First-principles data

compound & space group & case & theory & remark & substitution energy [eV] \\
\hline
KTlO2 & R-3m & In substitutional on Tl (In(Tl)), 1-in-13 replacement & r2SCAN & - & -2.5 \\
Ag3NbS4 & P-43m & Zn substitutional on Ag (Zn(Ag)), 1-in-12 replacement & HSE06 & - & 0.1 \\
hexagonal GaTe & - & Zn substitutional on Te (Zn(Te)), 1-in-16 replacement & PET-OMat-S+D3(BJ) (machine-learned potential) & - & 2.3 \\
half-Heusler TiPtGe & F-43m & Re substituting for Ge, 1 in 8 & r2SCAN & - & 4.8 \\
Sr3ScTi2O9 & P-3m1 & F substitutional on O (F(O)) (next to 2 Ti), 1-in-18 replacement & r2SCAN & - & -3.5 \\
Zr3PdAl3Ge2 & P31m & Zn substituting for Ge, 1 in 6 & TM & doubtful: it includes the strain energy of another functional's geometry & 0.6 \\
CoNi3Cu4 & P4mm & Cd substitutional on Cu (Cd(Cu)) (site 2 of 3), 1-in-16 replacement & PBEsol & - & 0.5 \\
Pt4AuSn & P21/m & Al substituting for Pt (next to 1 Au, 10 Pt and 1 Sn), 1 in 16 & HSE06 & - & -2.3 \\
TaWMo2Se8 & Imm2 & Ga substitutional on Mo (Ga(Mo)), 1-in-4 replacement & rVV10 & - & 3.4 \\
Cu3Sn & P6_3/mmc & Ir substitutional on Cu (Ir(Cu)), 1-in-18 replacement & MACE-MPA-0 (machine-learned potential) & - & -0.2 \\
2H-ZnS & - & C substitutional on Zn (C(Zn)), 1-in-24 replacement & LDA & doubtful: it includes the strain energy of another functional's geometry & 6.2 \\
Cu2B2S3Se & C2 & As substitutional on S (As(S)) (site 2 of 2), 1-in-12 replacement & MACE-MPA-0 (machine-learned potential) & - & 1.2 \\